Simulation summary

| crystal | space group | case | method | remark | frequency of the lowest Γ-point optical mode (negative values denote imaginary frequencies) [1/cm] |
|---|---|---|---|---|---|
| Ga2AlSb3 | Imm2 | - | vdW-DF-C09 | - | 52.20 |
| LaYO3 | P3m1 | -0.75% uniaxial strain along [0001] | PET-OMAD-S+D3(BJ) (machine-learned potential) | - | 144.8 |
| ordered Sn0.1Si0.4Ge0.5 | Cm | - | PET-OMat-S (machine-learned potential) | - | 54.48 |
| SrZr3O6 | R32 | - | MACE-MPA-0 (machine-learned potential) | - | -181.0 |
| WGeTi | C2/m | - | MACE-MPA-0 (machine-learned potential) | doubtful | 46.81 |
| SnSe2 | - | nanosheet | SevenNet-l3i5 (machine-learned potential) | - | 96.05 |
| Rb2Te | Fm-3m | on the lattice of Rb2Se | DFT-PBE | - | 87.30 |
| V2RuNiSi2 | R3m | - | PET-OMat-S (machine-learned potential) | - | 74.07 |
| V6FeGe | Pm-3 | - | MACE-MPA-0 (machine-learned potential) | - | 107.6 |
| Cd4Ga2O7 | P63/mmc | - | SevenNet-l3i5 (machine-learned potential) | - | 12.49 |
| In3PAsSb | Imm2 | - | DFT-r2SCAN | - | 41.21 |
| Ta2AsP | P-6m2 | +3% uniaxial strain along [11-20] | DFT-r2SCAN | - | 149.3 |